Calculated properties

According to r2SCAN, MoNiP(1 1 0) (Pnma, no. 62) (9.2 Å film) has a γ$_{surf}$ of 1.97 J m-2. At the LDA level, Hg$_{2}$SSe(1 1 0) (I$\bar{4}$2d, no. 122) (6.4 Å film) shows an ionization potential (IP) of 5.53 eV. At the HSE06 level, ScAgTe$_{2}$(0 0 1) (P$\bar{4}$2$_{1}$m, no. 113) (18.2 Å film) shows an ionization potential (IP) of 5.32 eV. According to SevenNet-l3i5 (machine-learned potential), Si substituting for Ge in Cu2GeS3 (Cmc21) (1 in 6) has a substitution energy E$_{sub}$ of -0.72 eV.